Ca$_{2}$Sn$_{3}$O$_{8}$ (space group C2/m, monoclinic), ion: O, by: vacancy, directions: 1 / r2SCAN (on a learned potential's structures, which DFT didn't relax again where its forces were small, with any size correction from that potential's own relaxations) / E$_{m}$(V_O) along the lowest-barrier path: 0.95 eV
MnIrO$_{4}$ (space group I4$_{1}$md, tetragonal) / r2SCAN (on a learned potential's structures, which DFT didn't relax again where its forces were small, with any size correction from that potential's own relaxations) (remark: here with no correction for the supercell's size) / E$_{m}$(V_O) along the lowest-barrier path: 1.78 eV